Calculated properties

Within transition-state theory on r²SCAN+rVV10 with RPBE's prefactor, a single Mo adatom on fcc Co(100) (remark: this method missed its lab check on barriers; the prefactor is assumed, and may be tenfold off) is found to have a rate per path of exchange with a surface atom (25 °C) of 1.4e-09 s⁻¹, a rate per path of exchange with a surface atom (100 °C) of 2.5e-05 s⁻¹, a rate per path of exchange with a surface atom (250 °C) of 1.8 s⁻¹ and a rate per path of exchange with a surface atom (400 °C) of 880 s⁻¹.

Within transition-state theory on r²SCAN+rVV10, a single Co adatom on the Cu_0.75Si_0.25 top layer of Cu(100) (remark: not checked against measurements; the adatom is metastable, as it's lower once it enters or rearranges the surface; the added element's arrangement is assumed; the prefactor is assumed, and may be tenfold off) is found to have a rate per path of exchange with a surface atom (25 °C) of 3e+07 s⁻¹, a rate per path of exchange with a surface atom (100 °C) of 3.3e+08 s⁻¹, a rate per path of exchange with a surface atom (250 °C) of 5.3e+09 s⁻¹ and a rate per path of exchange with a surface atom (400 °C) of 2.4e+10 s⁻¹.

a W self-adatom on W(110) with 25 at.% Sn in the outermost layer was studied in transition-state theory on PBEsol with r²SCAN+rVV10's prefactor (remark: not checked against measurements; the added element's arrangement is assumed; the prefactor is assumed, and may be tenfold off), where its rate per path of exchange with a surface atom (25 °C) equals 8.3e-24 s⁻¹, its rate per path of exchange with a surface atom (100 °C) equals 1.1e-16 s⁻¹, its rate per path of exchange with a surface atom (250 °C) equals 1.4e-08 s⁻¹ and its rate per path of exchange with a surface atom (400 °C) equals 0.00045 s⁻¹.

an adsorbed Cu monomer on two Cu monolayers grown pseudomorphically on Ru(0001) was studied in transition-state theory on RPBE with r²SCAN+rVV10's prefactor (remark: not checked against measurements; the added element's arrangement is assumed; the prefactor is assumed, and may be tenfold off), where its rate per path of exchange with a surface atom (25 °C) equals 0.050 s⁻¹, its rate per path of exchange with a surface atom (100 °C) equals 28 s⁻¹, its rate per path of exchange with a surface atom (250 °C) equals 37000 s⁻¹ and its rate per path of exchange with a surface atom (400 °C) equals 2e+06 s⁻¹.